r2SCAN+rVV10 predicts that C12H16Cl2N4O5 (P-1) has a mean electron mass of 12.00 m_e.

r2SCAN+rVV10 gives La4SiAs2Se (P2/m) a bulk modulus of 68 GPa.

r2SCAN predicts that V6Zn2C (P-62m) has an absorption of a small sphere in water (400 to 700 nm) of 11 μm²/μm³ and an absorption of a small sphere in water (700 to 1350 nm) of 3.5 μm²/μm³.

r2SCAN + spin-orbit coupling gives Zn3MnSe4 (P-43m) a magnetic anisotropy constant of -0.022 MJ/m³ and a magnetic anisotropy energy of -0.025 meV per magnetic atom.

r2SCAN+U+rVV10 gives TlAgCoBr4 (I-4) a hole mass (in the ab plane) of 2.2 m_e and a hole mass (along c) of 9.1 m_e.

r2SCAN gives Zr4CoBi2 (I4/mcm) a volume of 23.1 Å³/atom.

r2SCAN predicts that Sc4GeSiN (Cmcm) has a resistivity times mean free path along worst axis of 30.1 ×10⁻¹⁶ Ω m² and a spin polarisation of current of 24 %.

r2SCAN+rVV10 gives Cs2EuNb6Br18 (R-3) a quadrupole coupling size (Eu) of 18.7 MHz, a highest NQR line (Eu) of 5.60 MHz, a field gradient Vzz (Nb) of -5.79 ×10²¹ V/m², a field gradient's asymmetry (Nb) of 0.03, a quadrupole coupling size (Nb) of 44.8 MHz and a highest NQR line (Nb) of 7.47 MHz.